Relaxed structures from a DFT study of a neutral B atom on Al's site in H-covered AlN(0001)-2×2 with N adatoms

They can include metastable forms and reference structures, such as a clean host or a free molecule. Learned potentials proposed many of the starting structures, and made any amorphous part.

A slab (Al59B4F9H15N63), relaxed in r2SCAN+rVV10 with the first 45 atoms held:
150
Lattice="10.7519 0 0 -5.3759 9.3114 0 0 0 27.5" pbc="T T F"
F 0.502 0.077 6
F 2.504 1.078 6
F 7.746 1.948 6
F 5.878 3.181 6
F 7.88 4.182 6
F 2.37 5.052 6
F 0.502 6.285 6
F 2.504 7.286 6
F -3.006 8.156 6
B 1.792 0 6.457
B 7.168 3.104 6.457
B 1.792 6.208 6.457
H 7.168 0 6.987
H -0.896 1.552 6.987
H 4.48 1.552 6.987
H 1.792 3.104 6.987
H -0.896 4.656 6.987
H 4.48 4.656 6.987
H -3.584 6.208 6.987
H -0.896 7.76 6.987
H 4.48 7.76 6.987
N 1.792 0 7.997
N 7.168 0 7.997
N -0.896 1.552 7.997
N 4.48 1.552 7.997
N 1.792 3.104 7.997
N 7.168 3.104 7.997
N -0.896 4.656 7.997
N 4.48 4.656 7.997
N -3.584 6.208 7.997
N 1.792 6.208 7.997
N -0.896 7.76 7.997
N 4.48 7.76 7.997
Al 3.584 0 8.585
Al 8.96 0 8.585
Al 0.896 1.552 8.585
Al 6.272 1.552 8.585
Al -1.792 3.104 8.585
Al 3.584 3.104 8.585
Al 0.896 4.656 8.585
Al 6.272 4.656 8.585
Al -1.792 6.208 8.585
Al 3.584 6.208 8.585
Al -4.48 7.76 8.585
Al 0.896 7.76 8.585
N 3.594 0 10.468
N 6.269 1.545 10.471
N 0.892 1.558 10.476
N -1.785 3.105 10.468
N 3.586 3.104 10.461
N 0.892 4.651 10.468
N 6.268 4.662 10.479
N -1.792 6.208 10.464
N 3.591 6.207 10.471
N 0.892 7.766 10.479
N 6.268 7.751 10.467
N 3.583 9.31 10.461
Al 7.169 0.003 11.098
Al 4.481 1.55 11.09
Al 9.849 1.553 11.088
Al 1.794 3.11 11.088
Al 7.17 3.1 11.079
Al -0.895 4.654 11.09
Al 4.477 4.657 11.098
Al -3.584 6.211 11.098
Al 1.794 6.204 11.079
Al -0.899 7.761 11.098
Al 4.481 7.758 11.09
Al -3.58 9.305 11.069
N 7.174 0.007 12.98
N 4.479 1.553 12.965
N 9.842 1.55 12.963
N 1.8 3.115 12.963
N 7.173 3.096 12.97
N -0.896 4.656 12.965
N 4.471 4.654 12.98
N -3.579 6.215 12.98
N 1.796 6.2 12.97
N -0.906 7.759 12.98
N 4.48 7.761 12.965
N -3.577 9.299 12.953
Al 0.897 1.55 13.52
Al 3.584 0.012 13.596
Al 6.259 1.553 13.596
Al -1.784 3.112 13.596
Al 3.586 3.091 13.601
Al 0.885 4.653 13.596
Al 6.273 4.654 13.559
Al -1.785 6.195 13.602
Al 3.589 6.22 13.596
Al 0.897 7.758 13.559
Al 6.261 7.765 13.596
Al 3.594 9.303 13.601
N 0.897 1.551 15.354
N 6.272 4.655 15.417
N 0.897 7.758 15.417
N 3.586 0.025 15.489
N 6.247 1.552 15.488
N -1.771 3.118 15.489
N 3.586 3.078 15.492
N 0.873 4.645 15.489
N -1.779 6.185 15.491
N 3.596 6.229 15.488
N 6.249 7.77 15.49
N 3.605 9.296 15.492
Al 1.766 0.046 16.041
Al -0.842 1.552 16.04
Al 1.765 3.057 16.04
Al 7.17 3.115 16.041
Al 4.489 4.649 16.041
Al 1.782 6.212 16.041
Al 7.158 6.203 16.041
Al -0.887 7.766 16.04
Al 1.793 9.3 16.04
Al 4.481 1.551 16.208
Al -0.896 4.656 16.208
Al 4.48 7.758 16.208
N 1.679 0.197 17.89
N -0.669 1.552 17.889
N 1.679 2.907 17.89
N 7.194 3.135 17.885
N 4.494 4.618 17.885
N 1.752 6.201 17.885
N 7.127 6.215 17.885
N -0.882 7.798 17.884
N 1.818 9.28 17.884
N 4.496 1.552 18.318
N -0.903 4.669 18.318
N 4.472 7.746 18.318
B 0.896 1.552 18.379
Al 6.272 4.655 18.507
Al 0.896 7.759 18.507
Al 8.947 0.171 18.618
Al 6.501 1.552 18.638
Al 8.947 2.933 18.619
Al 3.443 3.2 18.618
Al 1.05 4.581 18.619
Al 3.47 6.009 18.638
Al -1.907 6.406 18.638
Al -4.326 7.834 18.619
Al -1.933 9.215 18.619
H 0.896 1.552 19.625
N 8.146 1.552 19.8
N 2.648 4.585 19.8
N -2.728 7.83 19.8
H 6.273 4.66 20.138
H 0.893 7.758 20.138
H 8.171 1.551 20.813
H 2.636 4.563 20.812
H -2.74 7.85 20.813

A slab (Al59B4F9H15N63), relaxed in r2SCAN+rVV10 with the first 45 atoms held:
150
Lattice="10.7519 0 0 -5.3759 9.3114 0 0 0 27.5" pbc="T T F"
F 0.502 0.077 6
F 2.504 1.078 6
F 7.746 1.948 6
F 5.878 3.181 6
F 7.88 4.182 6
F 2.37 5.052 6
F 0.502 6.285 6
F 2.504 7.286 6
F -3.006 8.156 6
B 1.792 0 6.457
B 7.168 3.104 6.457
B 1.792 6.208 6.457
H 7.168 0 6.987
H -0.896 1.552 6.987
H 4.48 1.552 6.987
H 1.792 3.104 6.987
H -0.896 4.656 6.987
H 4.48 4.656 6.987
H -3.584 6.208 6.987
H -0.896 7.76 6.987
H 4.48 7.76 6.987
N 1.792 0 7.997
N 7.168 0 7.997
N -0.896 1.552 7.997
N 4.48 1.552 7.997
N 1.792 3.104 7.997
N 7.168 3.104 7.997
N -0.896 4.656 7.997
N 4.48 4.656 7.997
N -3.584 6.208 7.997
N 1.792 6.208 7.997
N -0.896 7.76 7.997
N 4.48 7.76 7.997
Al 3.584 0 8.585
Al 8.96 0 8.585
Al 0.896 1.552 8.585
Al 6.272 1.552 8.585
Al -1.792 3.104 8.585
Al 3.584 3.104 8.585
Al 0.896 4.656 8.585
Al 6.272 4.656 8.585
Al -1.792 6.208 8.585
Al 3.584 6.208 8.585
Al -4.48 7.76 8.585
Al 0.896 7.76 8.585
N 8.963 0.001 10.463
N 6.271 1.546 10.466
N 0.893 1.56 10.476
N -1.785 3.104 10.47
N 3.584 3.104 10.462
N 0.893 4.649 10.47
N 6.266 4.662 10.476
N -1.795 6.205 10.463
N 3.591 6.208 10.47
N 0.892 7.765 10.477
N 6.269 7.753 10.47
N -1.786 9.31 10.466
Al 7.171 0.005 11.092
Al 4.483 1.548 11.083
Al -0.896 1.556 11.097
Al 1.794 3.108 11.097
Al 7.169 3.102 11.077
Al -0.895 4.653 11.09
Al 4.476 4.656 11.097
Al 1.795 6.203 11.077
Al 7.165 6.209 11.097
Al -0.902 7.76 11.092
Al 4.482 7.757 11.09
Al -3.583 9.309 11.077
N 4.484 1.545 12.949
N 7.181 0.009 12.969
N -0.898 1.557 12.979
N 1.801 3.114 12.978
N 7.17 3.102 12.967
N -0.896 4.654 12.966
N 4.466 4.653 12.978
N 1.797 6.199 12.97
N 7.164 6.212 12.979
N -0.91 7.753 12.969
N 4.481 7.759 12.966
N -3.583 9.309 12.967
Al 0.894 7.763 13.54
Al 3.589 0.011 13.594
Al 0.904 1.558 13.566
Al 6.259 1.553 13.594
Al -1.792 3.115 13.597
Al 3.6 3.076 13.595
Al 0.884 4.656 13.596
Al 6.263 4.651 13.566
Al -1.795 6.192 13.592
Al 3.59 6.218 13.596
Al 6.263 7.765 13.597
Al 3.598 9.306 13.592
N 0.919 1.578 15.433
N 6.238 4.649 15.433
N 0.89 7.77 15.39
N 3.592 0.008 15.468
N 6.261 1.549 15.468
N 3.616 3.048 15.472
N -1.79 3.125 15.491
N 0.871 4.656 15.499
N -1.806 6.17 15.477
N 3.596 6.23 15.499
N 6.252 7.768 15.491
N 3.624 9.304 15.477
Al 1.801 0.022 16.05
Al 1.838 3.109 16.033
Al 7.144 3.107 16.05
Al 4.452 4.619 16.033
Al 1.771 6.244 16.024
Al -0.896 7.748 16.017
Al 1.802 9.305 16.017
Al -0.861 1.569 16.05
Al 7.135 6.185 16.05
Al -0.915 4.656 16.188
Al 4.49 7.776 16.188
Al 4.506 1.506 16.286
N -0.889 7.661 17.846
N 1.874 9.256 17.846
N 1.792 0.065 17.898
N -0.777 1.612 17.897
N 7.111 3.137 17.898
N 1.941 3.232 17.916
N 4.295 4.591 17.916
N 7.057 6.134 17.897
N 1.74 6.297 17.863
N 4.639 1.276 18.186
N -0.936 4.648 18.321
N 4.507 7.791 18.321
Al 1.007 1.634 18.547
B 3.116 3.914 18.525
Al 6.146 4.601 18.547
Al 0.859 7.823 18.473
Al 8.923 0.197 18.627
Al 6.451 1.489 18.597
Al 8.846 2.941 18.642
Al 0.964 4.768 18.619
Al 3.453 6.205 18.619
Al -1.944 6.339 18.627
Al -4.282 7.777 18.642
Al -1.827 9.125 18.597
N 2.628 4.76 19.719
N 8.088 1.541 19.806
N -2.691 7.733 19.806
H 0.859 7.823 20.106
H 0.973 1.717 20.162
H 6.091 4.671 20.162
H 2.831 4.407 20.646
H 8.073 1.537 20.819
H -2.679 7.744 20.819

A slab (Al59B4F9H15N63), relaxed in r2SCAN+rVV10 with the first 45 atoms held:
150
Lattice="10.7519 0 0 -5.3759 9.3114 0 0 0 27.5" pbc="T T F"
F 0.502 0.077 6
F 2.504 1.078 6
F 7.746 1.948 6
F 5.878 3.181 6
F 7.88 4.182 6
F 2.37 5.052 6
F 0.502 6.285 6
F 2.504 7.286 6
F -3.006 8.156 6
B 1.792 0 6.457
B 7.168 3.104 6.457
B 1.792 6.208 6.457
H 7.168 0 6.987
H -0.896 1.552 6.987
H 4.48 1.552 6.987
H 1.792 3.104 6.987
H -0.896 4.656 6.987
H 4.48 4.656 6.987
H -3.584 6.208 6.987
H -0.896 7.76 6.987
H 4.48 7.76 6.987
N 1.792 0 7.997
N 7.168 0 7.997
N -0.896 1.552 7.997
N 4.48 1.552 7.997
N 1.792 3.104 7.997
N 7.168 3.104 7.997
N -0.896 4.656 7.997
N 4.48 4.656 7.997
N -3.584 6.208 7.997
N 1.792 6.208 7.997
N -0.896 7.76 7.997
N 4.48 7.76 7.997
Al 3.584 0 8.585
Al 8.96 0 8.585
Al 0.896 1.552 8.585
Al 6.272 1.552 8.585
Al -1.792 3.104 8.585
Al 3.584 3.104 8.585
Al 0.896 4.656 8.585
Al 6.272 4.656 8.585
Al -1.792 6.208 8.585
Al 3.584 6.208 8.585
Al -4.48 7.76 8.585
Al 0.896 7.76 8.585
N 8.962 -0.001 10.465
N 6.275 1.545 10.463
N 0.89 1.558 10.478
N -1.782 3.104 10.472
N 3.581 3.109 10.456
N 0.891 4.65 10.472
N 6.269 4.664 10.478
N -1.792 6.205 10.465
N 3.591 6.21 10.472
N 0.893 7.764 10.478
N 6.267 7.751 10.472
N -1.787 9.305 10.463
Al 4.481 1.55 11.047
Al 7.172 0 11.093
Al 9.85 1.553 11.105
Al 1.788 3.108 11.093
Al 7.173 3.104 11.073
Al -0.895 4.654 11.102
Al 4.478 4.662 11.093
Al -3.582 6.213 11.106
Al 1.795 6.202 11.087
Al -0.898 7.756 11.093
Al 4.481 7.758 11.102
Al -3.586 9.307 11.073
N 4.479 1.553 12.9
N 7.17 0.008 12.974
N 9.843 1.551 12.988
N 1.8 3.108 12.974
N 7.169 3.096 12.964
N -0.896 4.657 12.98
N 4.472 4.651 12.974
N -3.576 6.218 12.988
N 1.798 6.197 12.978
N -0.904 7.761 12.974
N 4.479 7.76 12.98
N -3.578 9.306 12.964
Al 3.594 0.02 13.538
Al 6.25 1.553 13.538
Al 3.596 3.083 13.543
Al 0.895 1.55 13.569
Al -1.796 3.116 13.617
Al 0.887 4.649 13.617
Al 6.274 4.656 13.569
Al -1.78 6.203 13.622
Al 3.594 6.212 13.617
Al 0.898 7.756 13.569
Al 6.263 7.769 13.617
Al 3.582 9.299 13.622
N 3.714 0.224 15.449
N 0.894 1.551 15.42
N 6.013 1.552 15.449
N 6.274 4.657 15.42
N 0.898 7.756 15.42
N 3.714 2.878 15.452
N 8.92 3.118 15.503
N 0.904 4.615 15.504
N -1.76 6.234 15.506
N 3.616 6.18 15.504
N -4.472 7.801 15.503
N 3.545 9.297 15.506
B 4.48 1.551 15.57
Al 7.085 0.006 16.085
Al 1.839 0.069 16.085
Al -0.895 1.552 16.059
Al 1.839 3.034 16.085
Al 7.085 3.097 16.085
Al 4.517 4.581 16.085
Al 1.792 6.208 16.06
Al 7.167 6.207 16.059
Al -0.859 7.834 16.085
Al -0.896 4.655 16.249
Al 4.48 7.759 16.249
N 1.827 0.045 17.918
N 7.111 0.008 17.918
N -0.852 1.552 17.888
N 1.827 3.059 17.918
N 7.111 3.096 17.918
N 4.502 4.603 17.918
N 1.77 6.245 17.889
N 7.146 6.17 17.888
N -0.874 7.813 17.918
N -0.896 4.656 18.319
N 4.48 7.759 18.319
Al 0.908 1.552 18.544
Al 6.266 4.646 18.544
Al 0.89 7.77 18.544
Al 8.849 0.177 18.657
Al 8.849 2.927 18.658
Al 1.105 4.648 18.658
Al 3.486 6.023 18.658
Al -1.89 6.392 18.657
Al -4.271 7.767 18.658
Al 6.379 1.552 18.818
Al 3.531 3.196 18.818
Al -1.845 9.219 18.818
N 4.48 1.552 18.97
N 8.095 1.552 19.867
N 2.673 4.682 19.867
N -2.703 7.732 19.867
H 0.849 1.552 20.167
H 6.295 4.697 20.167
H 0.919 7.719 20.167
H 8.15 1.551 20.878
H 2.645 4.73 20.878
H -2.731 7.684 20.878

A slab (Al59B4F9H15N63), relaxed in r2SCAN+rVV10 with the first 45 atoms held:
150
Lattice="10.7519 0 0 -5.3759 9.3114 0 0 0 27.5" pbc="T T F"
F 0.502 0.077 6
F 2.504 1.078 6
F 7.746 1.948 6
F 5.878 3.181 6
F 7.88 4.182 6
F 2.37 5.052 6
F 0.502 6.285 6
F 2.504 7.286 6
F -3.006 8.156 6
B 1.792 0 6.457
B 7.168 3.104 6.457
B 1.792 6.208 6.457
H 7.168 0 6.987
H -0.896 1.552 6.987
H 4.48 1.552 6.987
H 1.792 3.104 6.987
H -0.896 4.656 6.987
H 4.48 4.656 6.987
H -3.584 6.208 6.987
H -0.896 7.76 6.987
H 4.48 7.76 6.987
N 1.792 0 7.997
N 7.168 0 7.997
N -0.896 1.552 7.997
N 4.48 1.552 7.997
N 1.792 3.104 7.997
N 7.168 3.104 7.997
N -0.896 4.656 7.997
N 4.48 4.656 7.997
N -3.584 6.208 7.997
N 1.792 6.208 7.997
N -0.896 7.76 7.997
N 4.48 7.76 7.997
Al 3.584 0 8.585
Al 8.96 0 8.585
Al 0.896 1.552 8.585
Al 6.272 1.552 8.585
Al -1.792 3.104 8.585
Al 3.584 3.104 8.585
Al 0.896 4.656 8.585
Al 6.272 4.656 8.585
Al -1.792 6.208 8.585
Al 3.584 6.208 8.585
Al -4.48 7.76 8.585
Al 0.896 7.76 8.585
N 3.589 0.001 10.472
N 8.96 0.003 10.465
N 6.266 1.544 10.471
N 0.891 1.556 10.47
N -1.782 3.102 10.472
N 3.586 3.104 10.455
N 0.892 4.65 10.461
N 6.266 4.663 10.479
N -1.792 6.206 10.464
N 3.591 6.206 10.471
N 0.893 7.765 10.479
N 6.271 7.754 10.471
Al 1.791 0.002 11.083
Al 7.169 0.004 11.097
Al -0.892 1.554 11.102
Al 4.477 1.555 11.092
Al 1.792 3.107 11.073
Al 7.171 3.099 11.073
Al -0.889 4.653 11.092
Al 4.472 4.652 11.098
Al -3.583 6.212 11.097
Al 1.792 6.198 11.079
Al -0.9 7.761 11.093
Al 4.481 7.758 11.085
N 1.798 3.111 12.93
N 1.79 0.009 12.979
N 7.174 0.009 12.981
N -0.888 1.554 12.989
N 4.468 1.563 12.968
N 7.172 3.095 12.961
N 4.46 4.644 12.981
N -0.882 4.652 12.968
N -3.577 6.216 12.98
N 1.793 6.185 12.971
N -0.906 7.758 12.971
N 4.48 7.761 12.957
Al 6.264 4.65 13.546
Al 0.898 7.748 13.546
Al 3.589 0.011 13.588
Al 0.921 1.592 13.581
Al 6.249 1.558 13.588
Al -1.788 3.115 13.588
Al 3.545 3.091 13.614
Al 0.906 4.617 13.609
Al -1.776 6.188 13.593
Al 3.59 6.22 13.585
Al 6.26 7.77 13.59
Al 3.599 9.304 13.595
N 6.24 4.647 15.399
N 0.906 7.727 15.399
N 3.601 0.01 15.472
N 8.996 0.001 15.481
N 6.209 1.561 15.478
N 0.997 1.725 15.457
N -1.793 3.124 15.472
N 3.403 3.084 15.516
N 0.97 4.49 15.513
N -1.752 6.156 15.481
N 3.603 6.242 15.47
N -4.497 7.792 15.478
Al 1.8 0.064 16.023
Al -0.844 1.591 16.022
B 1.79 3.098 16.044
Al 7.147 3.117 16.029
Al 4.442 4.643 16.017
Al 1.8 6.167 16.018
Al 7.161 6.193 16.016
Al -0.874 7.748 16.028
Al 1.782 9.298 16.016
Al 4.422 1.562 16.193
Al -0.857 4.61 16.193
Al 4.484 7.766 16.203
N 1.793 3.106 17.589
N 1.772 0.039 17.866
N -0.852 1.554 17.865
N 7.147 3.135 17.871
N 4.516 4.652 17.854
N 1.771 6.237 17.854
N 7.15 6.178 17.856
N -0.858 7.757 17.87
N 1.775 9.282 17.856
N 4.465 1.546 18.285
N -0.894 4.639 18.285
N 4.475 7.751 18.315
Al 0.934 1.617 18.381
Al 3.465 3.242 18.521
Al 1.075 4.621 18.522
Al 6.266 4.66 18.491
Al 0.902 7.757 18.491
Al 8.869 0.159 18.615
Al 6.452 1.55 18.611
Al 8.866 2.937 18.624
Al 3.476 6.02 18.618
Al -1.884 6.362 18.61
Al -4.297 7.76 18.616
Al -1.889 9.147 18.624
N 2.628 4.551 19.727
N 8.066 1.546 19.805
N -2.694 7.758 19.805
H 1.076 1.866 19.987
H 6.267 4.679 20.122
H 0.924 7.77 20.122
H 2.584 4.473 20.735
H 8.06 1.542 20.818
H -2.692 7.749 20.818

A slab (Al59B4F9H15N63), relaxed in r2SCAN+rVV10 with the first 45 atoms held:
150
Lattice="10.7519 0 0 -5.3759 9.3114 0 0 0 27.5" pbc="T T F"
F 0.502 0.077 6
F 2.504 1.078 6
F 7.746 1.948 6
F 5.878 3.181 6
F 7.88 4.182 6
F 2.37 5.052 6
F 0.502 6.285 6
F 2.504 7.286 6
F -3.006 8.156 6
B 1.792 0 6.457
B 7.168 3.104 6.457
B 1.792 6.208 6.457
H 7.168 0 6.987
H -0.896 1.552 6.987
H 4.48 1.552 6.987
H 1.792 3.104 6.987
H -0.896 4.656 6.987
H 4.48 4.656 6.987
H -3.584 6.208 6.987
H -0.896 7.76 6.987
H 4.48 7.76 6.987
N 1.792 0 7.997
N 7.168 0 7.997
N -0.896 1.552 7.997
N 4.48 1.552 7.997
N 1.792 3.104 7.997
N 7.168 3.104 7.997
N -0.896 4.656 7.997
N 4.48 4.656 7.997
N -3.584 6.208 7.997
N 1.792 6.208 7.997
N -0.896 7.76 7.997
N 4.48 7.76 7.997
Al 3.584 0 8.585
Al 8.96 0 8.585
Al 0.896 1.552 8.585
Al 6.272 1.552 8.585
Al -1.792 3.104 8.585
Al 3.584 3.104 8.585
Al 0.896 4.656 8.585
Al 6.272 4.656 8.585
Al -1.792 6.208 8.585
Al 3.584 6.208 8.585
Al -4.48 7.76 8.585
Al 0.896 7.76 8.585
N 3.583 3.105 10.436
N 3.596 0.016 10.477
N 8.959 0 10.463
N 6.253 1.549 10.477
N 0.903 1.568 10.485
N -1.783 3.103 10.463
N 0.904 4.637 10.476
N 6.254 4.658 10.485
N -1.791 6.208 10.463
N 3.596 6.192 10.476
N 0.891 7.767 10.472
N 6.269 7.752 10.463
Al 7.161 0.011 11.089
Al -0.891 1.555 11.088
Al 4.459 1.589 11.113
Al 1.836 3.107 11.12
Al 7.171 3.099 11.068
Al 4.455 4.62 11.12
Al -0.886 4.651 11.08
Al 1.794 6.204 11.066
Al 7.162 6.205 11.088
Al 4.479 7.748 11.08
Al -0.902 7.771 11.089
Al -3.581 9.306 11.068
N 7.186 3.093 12.949
N -0.863 4.649 12.949
N 1.79 6.21 12.946
N 4.469 7.727 12.949
N -3.584 9.29 12.949
N 7.15 0.035 12.966
N -0.873 1.555 12.964
N 4.378 1.728 13.011
N 1.991 3.107 13.024
N 4.377 4.485 13.024
N 7.154 6.189 12.964
N -0.917 7.793 12.966
Al 0.949 1.558 13.533
Al 6.24 4.613 13.533
Al 0.891 7.769 13.535
Al 3.571 0.067 13.58
Al 6.22 1.596 13.58
Al -1.773 3.115 13.577
B 3.595 3.084 13.597
Al 0.936 4.646 13.573
Al -1.783 6.194 13.577
Al 3.572 6.168 13.573
Al 6.253 7.748 13.577
Al 3.591 9.297 13.577
N 3.596 3.083 15.228
N 0.9 1.541 15.378
N 6.279 4.647 15.378
N 0.895 7.762 15.384
N 3.592 0.025 15.46
N 6.246 1.557 15.46
N -1.772 3.123 15.462
N 0.873 4.66 15.45
N -1.776 6.182 15.461
N 3.592 6.229 15.45
N 6.245 7.752 15.462
N 3.598 9.285 15.461
Al 1.81 3.091 15.929
Al 4.482 4.634 15.929
Al 1.782 0.004 16.014
Al -0.874 1.547 16.008
Al 7.169 3.115 16.013
Al 1.784 6.222 16.007
Al 7.162 6.186 16.008
Al -0.882 7.761 16.008
Al 1.784 9.3 16.008
Al 4.469 1.571 16.115
Al -0.887 4.652 16.18
Al 4.479 7.75 16.18
N 1.811 3.067 17.777
N 4.503 4.621 17.777
N 1.776 6.235 17.846
N -0.857 7.752 17.85
N 1.779 9.274 17.849
N 1.773 0.019 17.853
N -0.85 1.542 17.851
N 7.16 3.13 17.853
N 7.153 6.163 17.851
N 4.481 1.551 18.268
N -0.882 4.643 18.29
N 4.484 7.741 18.29
Al 0.918 1.564 18.45
Al 6.251 4.643 18.45
Al 0.9 7.753 18.484
Al 8.873 0.151 18.608
Al 6.46 1.546 18.598
Al 8.877 2.933 18.611
Al 3.502 3.247 18.586
Al 1.101 4.635 18.577
Al 3.5 6.02 18.577
Al -1.879 6.359 18.608
Al -4.29 7.746 18.611
Al -1.881 9.145 18.599
N 8.07 1.543 19.793
N 2.706 4.624 19.763
N -2.683 7.75 19.793
H 0.95 1.641 20.08
H 6.167 4.654 20.08
H 0.897 7.757 20.114
H 8.065 1.541 20.806
H 2.705 4.626 20.776
H -2.679 7.752 20.806

A slab (Al59B4F9H15N63), relaxed in r2SCAN+rVV10 with the first 45 atoms held:
150
Lattice="10.7519 0 0 -5.3759 9.3114 0 0 0 27.5" pbc="T T F"
F 0.502 0.077 6
F 2.504 1.078 6
F 7.746 1.948 6
F 5.878 3.181 6
F 7.88 4.182 6
F 2.37 5.052 6
F 0.502 6.285 6
F 2.504 7.286 6
F -3.006 8.156 6
B 1.792 0 6.457
B 7.168 3.104 6.457
B 1.792 6.208 6.457
H 7.168 0 6.987
H -0.896 1.552 6.987
H 4.48 1.552 6.987
H 1.792 3.104 6.987
H -0.896 4.656 6.987
H 4.48 4.656 6.987
H -3.584 6.208 6.987
H -0.896 7.76 6.987
H 4.48 7.76 6.987
N 1.792 0 7.997
N 7.168 0 7.997
N -0.896 1.552 7.997
N 4.48 1.552 7.997
N 1.792 3.104 7.997
N 7.168 3.104 7.997
N -0.896 4.656 7.997
N 4.48 4.656 7.997
N -3.584 6.208 7.997
N 1.792 6.208 7.997
N -0.896 7.76 7.997
N 4.48 7.76 7.997
Al 3.584 0 8.585
Al 8.96 0 8.585
Al 0.896 1.552 8.585
Al 6.272 1.552 8.585
Al -1.792 3.104 8.585
Al 3.584 3.104 8.585
Al 0.896 4.656 8.585
Al 6.272 4.656 8.585
Al -1.792 6.208 8.585
Al 3.584 6.208 8.585
Al -4.48 7.76 8.585
Al 0.896 7.76 8.585
N 0.892 1.559 10.447
N 3.575 0.004 10.477
N 8.971 0.012 10.469
N 6.269 1.545 10.464
N -1.773 3.092 10.476
N 3.568 3.1 10.469
N 0.897 4.633 10.476
N 6.268 4.662 10.479
N -1.792 6.208 10.457
N 3.591 6.207 10.464
N -4.479 7.769 10.476
N 0.892 7.766 10.479
Al 1.771 0.036 11.104
Al 7.179 0.007 11.087
Al -0.854 1.554 11.122
Al 4.481 1.55 11.079
Al 1.769 3.068 11.122
Al 7.18 3.097 11.068
Al -0.895 4.654 11.079
Al 4.468 4.65 11.087
Al -3.586 6.222 11.087
Al 1.792 6.193 11.068
Al -0.908 7.768 11.088
Al 4.481 7.758 11.079
N 4.492 1.553 12.944
N -0.903 4.668 12.944
N 4.473 7.75 12.944
N 7.209 0.016 12.964
N 1.696 0.166 13.019
N -0.705 1.551 13.027
N 1.697 2.938 13.027
N 7.207 3.088 12.953
N 4.446 4.628 12.964
N -3.589 6.25 12.964
N 1.786 6.166 12.953
N -0.93 7.785 12.964
Al 6.273 4.654 13.526
Al 0.897 7.758 13.526
Al 3.553 0.054 13.576
B 0.897 1.551 13.589
Al 6.271 1.554 13.575
Al -1.733 3.106 13.576
Al 3.555 3.05 13.581
Al 0.865 4.606 13.576
Al -1.791 6.206 13.58
Al 3.583 6.21 13.575
Al -4.511 7.813 13.576
Al 3.645 9.31 13.581
N 0.897 1.551 15.178
N 6.272 4.655 15.376
N 0.896 7.759 15.376
N 3.599 0.03 15.456
N 6.25 1.552 15.46
N -1.774 3.132 15.456
N 3.599 3.074 15.458
N 0.863 4.654 15.455
N -1.781 6.188 15.463
N 3.595 6.227 15.459
N 6.239 7.761 15.456
N 3.602 9.283 15.458
Al 1.775 0.029 15.948
Al -0.863 1.552 15.947
Al 1.775 3.075 15.947
Al 7.165 3.118 16.003
Al 4.494 4.651 16.002
Al 1.781 6.217 16.003
Al 7.157 6.198 16.002
Al -0.882 7.764 16.002
Al 1.789 9.297 16.002
Al 4.485 1.552 16.183
Al -0.898 4.659 16.183
Al 4.478 7.755 16.183
N 1.766 0.045 17.799
N -0.845 1.553 17.798
N 1.766 3.06 17.798
N 7.153 3.137 17.845
N 4.516 4.653 17.844
N 1.771 6.237 17.845
N 7.146 6.179 17.844
N -0.86 7.764 17.844
N 1.777 9.279 17.844
N 4.482 1.552 18.283
N -0.897 4.658 18.283
N 4.479 7.758 18.283
Al 0.896 1.552 18.459
Al 6.272 4.656 18.48
Al 0.896 7.76 18.48
Al 8.879 0.164 18.578
Al 6.468 1.552 18.601
Al 8.879 2.94 18.58
Al 3.483 3.256 18.578
Al 1.078 4.644 18.58
Al 3.486 6.038 18.602
Al -1.89 6.378 18.601
Al -4.298 7.771 18.58
Al -1.893 9.16 18.58
N 8.097 1.552 19.77
N 2.672 4.628 19.77
N -2.704 7.788 19.77
H 0.896 1.554 20.088
H 6.272 4.654 20.11
H 0.897 7.761 20.11
H 8.116 1.551 20.783
H 2.663 4.61 20.783
H -2.713 7.803 20.783
